Calculated properties

MnCoPtGa(110) (#216), slab thickness = 6.3 Å; r²SCAN (remark: doubtful: it includes the strain energy of another functional's geometry); surface energy σ: 1.81 J m⁻²
Ti3Ni2(110) (#123), slab thickness = 6.3 Å; HSE (remark: doubtful: it includes the strain energy of another functional's geometry); surface energy σ: 1.76 J m⁻²
GaMoO4F(100) (#129), slab thickness = 13.6 Å; SCAN+rVV10 (remark: doubtful: it includes the strain energy of another functional's geometry); surface energy σ: 0.63 J m⁻²
ordered Mg0.4Cd0.6S0.2Te0.8(010) (#8), slab thickness = 9.0 Å; r²SCAN; surface energy σ: 0.33 J m⁻²
BaYPt2(110) (#123), slab thickness = 7.5 Å; r²SCAN; surface energy σ: 0.80 J m⁻²
Au4Cu(101) (#139), slab thickness = 8.5 Å; SOGGA (remark: doubtful: it includes the strain energy of another functional's geometry); surface energy σ: 1.44 J m⁻²; vs experimental value: Cu0.2Au0.8 (alloy): mean surface energy 1.14 J/m² (1123 K)
AgCuTeO (P4/nmm), (100) surface, 3.8 Å film; LDA (remark: doubtful: it includes the strain energy of another functional's geometry); surface energy σ: 0.55 J m⁻²
Ba2PtCu(11-20) (#160), slab thickness = 8.9 Å; r2SCAN+SOC (remark: doubtful: it includes the strain energy of another functional's geometry); surface energy σ: 0.57 J m⁻²
CuWO4 (P21/c), (001) surface, 7.9 Å film; MACE-MPA-0 (machine-learned potential) (remark: not the ground state); surface energy σ: 0.60 J m⁻²
BaVAsO6 (P312), (11-20) surface, 5.0 Å film; HSE; surface energy σ: 0.09 J m⁻²
ordered Cd0.5Zn0.5S(010) (#26), slab thickness = 20.6 Å; r²SCAN; surface energy σ: 0.47 J m⁻²
TiMnAl2 (P4/mmm), (110) surface, 5.9 Å film; SOGGA (remark: doubtful: it includes the strain energy of another functional's geometry); surface energy σ: 2.11 J m⁻²
La2Ir2Cu(100) (#71), slab thickness = 8.6 Å; optB88-vdW (remark: doubtful: it includes the strain energy of another functional's geometry); surface energy σ: 1.44 J m⁻²
KLiHgF6 (P312), (11-20) surface, 8.1 Å film; HSE (remark: doubtful: it includes the strain energy of another functional's geometry); surface energy σ: -0.07 J m⁻²
RaSr2S3 (P-3m1), (10-10) surface, 11.3 Å film; GGA-PBEsol; surface energy σ: 1.08 J m⁻²
Y6BS5 (C2/m), (100) surface, 9.4 Å film; r2SCAN+SOC (remark: doubtful: it includes the strain energy of another functional's geometry); surface energy σ: 1.34 J m⁻²
La6NO5(010) (#12), slab thickness = 5.4 Å; MACE-MPA-0 (machine-learned potential); surface energy σ: 1.10 J m⁻²
MgCdHgTe3(010) (#8), slab thickness = 4.6 Å; HSE; surface energy σ: 0.19 J m⁻²
Ni2AgIn2 (P3m1), (11-20) surface, 6.4 Å film; PET-OMat-S (machine-learned potential); surface energy σ: 0.94 J m⁻²
Y2Pt2In(100) (#127), slab thickness = 3.8 Å; SCAN+rVV10 (remark: doubtful: it includes the strain energy of another functional's geometry); surface energy σ: 1.57 J m⁻²
CuAsTe3(110) (#36), slab thickness = 12.4 Å; r²SCAN; surface energy σ: 0.16 J m⁻²
MgPtCuIn(110) (#216), slab thickness = 11.2 Å; SevenNet-0 (machine-learned potential); surface energy σ: 0.74 J m⁻²
Fe3Al2(010) (#43), slab thickness = 12.3 Å; HSE (remark: doubtful: it includes the strain energy of another functional's geometry); surface energy σ: 1.75 J m⁻²
CaRuIrSi2 (I-4m2), (100) surface, 8.2 Å film; GGA-PBEsol; surface energy σ: 2.15 J m⁻²